DFT results

Task: estimate the a collision-limit estimate on ωB97M(2)//PBE0-D3(BJ) with Lindemann falloff result for the gas-phase reaction CH3CH(OH)CH2NCH2 → CH3CH(CH2)OH + CH2N (remark: not checked against measurements).
Answer: log10 of the upper-bound rate coefficient in s⁻¹ (300 °C, 100 Pa N2 buffer gas) -9.4

Task: estimate the ωB97X-D3(BJ) result for the gas-phase formation of Sc(OOH)Cl2 and HCl from ScCl3 and H2O2 by protonolysis.
Answer: Sc–Cl bond distance (reacting bond, first reactant) 2.27 Å, Sc–Cl Mayer bond order in the first reactant (reacting bond) 1.09, Hirshfeld stockholder charge of the first reactant's scandium atom 0.70 e, r(H-O) for the reacting bond of reactant 2 0.97 Å and MBO(H–O) for the reacting bond in the second reactant 0.98

Q: What does ωB97M-V//ωB97X-D3(BJ) give for the gas-phase dissociative ionization e⁻ + InH2(NH3) → InH(NH3)⁺ + H + 2 e⁻ (remark: not checked against measurements)?
A: The thermodynamic energy threshold E_thr at 0 K is 8.59 eV.

Task: estimate the rev-vdW-DF2 result for the reaction RhCp(CO)2* → Rh(CO)2* + (Cp)* on Rh(111) precovered with 1.9 (Cp) per nm² (1.57 nm² cell) (remark: DFT didn't follow the whole path).
Answer: length of the breaking Rh-C bond in the transition state 2.60 Å, absolute value of the transition-state imaginary frequency, frozen slab 77 cm^-1, net Bader charge of the adsorbate at the transition state -0.74 e and zero-point energy contribution to the forward activation barrier -0.09 eV

Q: What does LAK on r2SCAN geometries give for an O atom (bonded to 2 In and 2 Zn; 3.17 Å from the defect) at an O vacancy holding one H (charge -1; as H on metal; the missing O was bonded to 1 In and 3 Zn; nearest metals Zn at 1.5 Å, Zn at 2.0 Å, Zn at 2.1 Å, In at 2.1 Å and In at 3.5 Å) in amorphous oxide of In and Zn in the atomic ratio 1:3 (remark: such values missed their lab check; a learned potential made the glass; it may ionize in a larger cell; metals trap two of the electrons, and in HSE06 such forms are almost never as stable as charge +1; the sign means little, as η is near 1)?
A: The oxygen-17 quadrupolar coupling C_Q is -2.14 MHz.

Task: estimate the ωB97X-D3(BJ) result for gaseous InCl2(NEtMe) (name: dichloro(ethylmethylamido)indium).
Answer: shortest In–Cl bond length (central atom to ligand) 2.297 Å, maximum In–Cl distance (central atom to ligand) 2.313 Å, In–N distance 1.979 Å, Cl–In–Cl valence angle 114 °, smallest Cl–In–N valence angle 115 ° and widest Cl–In–N angle 131 °

Q: What does r2SCAN+rVV10 give for the etch step (*O)Si(CH3)3 + HF(g) + NH3(g) → *OH + NH3(g) + SiF(CH3)3(g) (HF breaking the last Si-O back bond, with NH3 as the proton's relay) on low-cristobalite SiO2(101) carrying 4.9 single silanol (≡Si–OH) sites per nm² (1.63 nm² cell)?
A: The energy of the highest occupied state of the initial slab, referenced to vacuum is -7.30 eV and the lowest unoccupied orbital energy of the initial slab on the absolute vacuum scale is -1.37 eV.

Task: estimate the scalar-relativistic CCSD(T) result for an isolated pair of neutral Rb and Re atoms (lowest electronic state found, relative to the separate atoms) (remark: not checked against measurements; lacks spin-orbit coupling, which matters here; less sure, as one determinant describes the pair poorly).
Answer: E_int at R = 2 Å 4.436 eV, E_int at R = 2.6 Å 0.806 eV, E_int at R = 2.8 Å 0.469 eV and E_int at R = 3 Å 0.317 eV

Task: estimate the r²SCAN result for an isolated [110] wire in vacuum, 1.63 nm in diameter, of CoSi2 (No. 225) (63 atoms per repeat, as Co21Si42, 300 K, current along the wire, by projection on atomic spheres) (remark: the k-mesh may miscount a channel).
Answer: G_undercoordinated/G_total (ballistic) 64.0 %

Task: estimate the HSE result for the oxygen vacancy after NH addition in the near-interface region of an all-amorphous SiO2-on-InGaZnO4 stack (model #2) (1.3 Å into the amorphous InGaZnO4 from interface 2) (remark: one site in one model; its depth differs with its charge).
Answer: net spin moment of the cell at charge +2 0.00 Bohr magnetons

Q: What does r²SCAN give for a Ga atom (bonded to 4 O at 1.76 to 1.96 Å) in amorphous In-Ga-Zn oxide (In:Ga:Zn = 1:3:6) (defect-free, quenched sample 1) (remark: such values missed their lab check; a learned potential made the glass)?
A: The C_Q(⁷¹Ga) is -33.2 MHz and the EFG asymmetry parameter η is 0.56.

Task: estimate the r2SCAN with spin–orbit coupling + Boltzmann transport with a constant relaxation time result for HfCo2Si2 (No. 139) (r2SCAN structure) (remark: the same calculation in r2SCAN missed its lab check on Hall coefficients for a constant mean free path; a component's sign depends on the scattering that is assumed).
Answer: low-field ordinary Hall constant at 295 K for a field applied along the a direction (positive if hole-like) 1.35 ×10⁻¹⁰ m³/C, ordinary weak-field Hall coefficient at 295 K with the field along the c axis (negative for electron-like carriers) 1.36 ×10⁻¹⁰ m³/C and direction-averaged ordinary low-field Hall coefficient RH at 295 K (negative for electrons) 1.36 ×10⁻¹⁰ m³/C